Calculated properties

* amorphous oxide of In and Ga in the atomic ratio 2:1, In atom (bonded to 5 O; 3.62 Å from the defect) at an O vacancy with one H 4.1 Å away (charge -1; as H on metal; the missing O was bonded to 1 In and 2 Ga; the metals nearest to the vacant site are In at 1.6 Å, In at 1.6 Å, In at 2.9 Å, In at 3.2 Å and Ga at 3.5 Å): r²SCAN (remark: such values missed their lab check, which had only other elements; a learned potential made the glass; metals trap two of the electrons, and in HSE06 such forms are almost never as stable as charge +1) ¹¹⁵In NMR quadrupolar coupling parameter C_Q -190 MHz, η (EFG) 0.66
* amorphous oxide of In and Ga in the atomic ratio 3:1, In atom (bonded to 5 O; 3.41 Å from the defect) at interstitial H (charge -1; as H on metal; nearest metals In at 1.8 Å, In at 1.9 Å, Ga at 2.8 Å, In at 3.1 Å and In at 3.4 Å): r²SCAN (remark: such values missed their lab check, which had only other elements; a learned potential made the glass; usually not the lowest form at this charge; the sign means little, as η is near 1) ¹¹⁵In NMR quadrupolar coupling parameter C_Q -237 MHz, η (EFG) 0.92